Computed values

formula & space group & case & functional & remark & ¹¹⁵In nuclear quadrupole coupling constant [MHz] & asymmetry parameter of the electric-field-gradient (EFG) tensor & atomic spin population (Voronoi partitioning) [electrons] & N$_{s}$↑ − N$_{s}$↓ in the atom's PAW sphere [electrons] & N$_{p}$↑ − N$_{p}$↓ in the atom's PAW sphere [electrons] & integrated d spin density inside the atomic PAW sphere [electrons] \\
\hline
bixbyite In2O3 & Ia-3 & Te on O's site, charge +1, spin 1/2, about C1 symmetry, nucleus: In with 5 O at 2.08 to 2.28 Å and 1 Te at 3.06 Å, 3.06 Å from the atom with the most spin & HSE06 hybrid DFT & this charge is never the stable one & 172 & 0.57 & 0.086 & 0.020 & 0.017 & 0.009 \\